Computed values

tetragonal YCuOSe (space group No. 129), at a pressure of 7.5 GPa / r2SCAN / ΔV/V$_0$ -6.981 %